First-principles data

| compound | space group | system | method | remark | result | experiment |
|---|---|---|---|---|---|---|
| atomic H on the Si-terminated tetragonal MoSi2(112) surface | - | the most weakly bound atom of an adsorbed layer of 9.7 H atoms/nm² (8 per cell), with the others left on the surface, most stable site | rev-vdW-DF2 | - | H vibrational frequency (lowest of three modes, frozen lattice) 418 1/cm; H vibrational frequency (second highest of three modes, frozen lattice) 568 1/cm; wavenumber ν̃ of the highest of three localised hydrogen vibrations in a static lattice 1743 1/cm | - |
| indium zinc oxide (amorphous, 1 In per 3 Zn) | - | In atom (with a share of the trapped electrons; neighbours O at 2.11, 2.12, 2.16, 2.36 and 2.44 Å; nearest metal In at 2.79 Å; 4.25 Å from the defect) at interstitial H (charge -1; as a hydroxyl; nearest metals Zn at 2.4 Å, Zn at 2.5 Å, Zn at 2.6 Å, Zn at 2.6 Å and Zn at 2.7 Å) | r²SCAN ΔSCF | not checked against measurements; a learned potential made the glass; it may ionize in a larger cell; metals trap two of the electrons, and in HSE06 such forms are almost never as stable as charge +1; without the cell's charged background, about 0.2 eV higher per unit of positive charge | In 3d core-level shift (CLS) from the mean In binding energy in the pristine film -0.47 eV | - |
| amorphous InGaZnO4 generated with a cooling rate of 3 K/ps | - | Zn atom (bonded to 4 O at 1.87 to 2.10 Å), defect-free, quenched sample 1 | r²SCAN with semicore states | such values missed their lab check; a learned potential made the glass | ⁶⁷Zn NQCC (C_Q) 24.7 MHz | - |
| a-In–Ga–Zn–O with cation ratio In:Ga:Zn = 2:1:2 | - | O atom (bonded to 3 In and 1 Zn; 2.89 Å from the defect) at an O vacancy holding one H (charge -1; as H on metal; the missing O was bonded to 2 In and 2 Zn; nearest metals In at 2.2 Å, In at 2.2 Å, Zn at 2.5 Å, Zn at 2.9 Å and Zn at 3.0 Å) | r²SCAN | not checked against measurements; a learned potential made the glass; it may ionize in a larger cell; metals trap two of the electrons, and in HSE06 such forms are almost never as stable as charge +1; includes a lasting rearrangement of the glass; without the cell's charged background, about 0.2 eV higher per unit of positive charge; with the core hole its sign may differ | initial-state contribution to the O 1s binding energy shift from the average over O atoms in the defect-free film -0.47 eV; initial-state ΔBE(O 1s) vs. the same atom without the defect -0.06 eV | - |
| threefold-coordinated Ge atom with one dangling bond and three Ge neighbours, near the interface between GeO2 and Ge(001) | - | 0.9 Å into the Ge from interface 1, total charge 0, reaction: Ge• + HF → Ge-F + H | RPBE | one path at one site in one model; a route with other bond changes is lower; may include a change elsewhere in the stack; not checked against measurements | forward reaction barrier 2.01 eV | - |
| α-PbO2-type TiO2 supercell of 8 formula units with 4 Ti replaced by Sc and another 4 by Ta | - | lowest arrangement found, stress-free, space group P2/c | r²SCAN+rVV10 | not checked against measurements; the α-PbO2-type cell's phonons weren't tested | mean bond distance around Sc 2.106 Å; effective coordination number (ECN) of scandium 5.9; mean bond distance around Ta 1.970 Å; effective coordination number (ECN) of tantalum 5.5 | - |
| Co | P6_3/mmc | ferromagnetic | r²SCAN on rescaled RPBE geometries | this functional tends to overestimate metals' moments | net magnetic moment μ 1.80 μB per atom | Co (fcc, Fm-3m): saturation moment per atom = 1.7 μB (approximate value) |
| 4H-SiC | - | Al–F complex (Al_{Si}–F_{i}), 4H polytype, charge 0, Cs symmetry, local vibrational mode: the 3rd highest of 4, mostly of atoms other than the defect's F and Al, in a phonon gap | r²SCAN | its lab check passed, but had no case like this | isotopic shift Δω in the harmonic approximation (¹³C relative to ¹²C at a site 2.36 Å from the Al of the defect) -18.7 1/cm | - |
| gas-phase oxidative addition IrCp(CO) + CH4 → IrH(CH3)Cp(CO) | - | - | PW6B95-D3(BJ)//ωB97X-D3(BJ) | the same calculation in ωB97M-V missed its lab check on transition metals' reaction enthalpies; strong spin-orbit coupling is left out | reaction enthalpy ΔH_r (298 K) -148.2 kJ/mol | - |
| gas-phase dissociation Zr(NEtMe)3 → Zr(NEtMe)2 + NEtMe | - | - | PBE0-D3(BJ)//ωB97X-D3(BJ) | not checked against measurements; a ground state's spin is unsure | 0 K bond dissociation energy 3.74 eV | - |
| a-Al2O3/a-In3GaZn2O8 stack | - | In atom (bonded to 5 O at 2.01 to 2.30 Å; 6.2 Å into the amorphous In3GaZn2O8 from the interface) in a stack | HSE06 | one small model of the interface | ground-state IAO charge of In 1.18 e | - |
| one K atom on free-standing pristine monolayer 1H-MoS2 | - | where it lands, in a periodic sheet of 81 atoms | HSE06+rVV10 on r²SCAN+rVV10 geometries | the spin state depends on the k-mesh | ε_HOMO relative to E_vac on the atom's side -3.46 eV; E_LUMO − E_vac (atom side) -3.18 eV | - |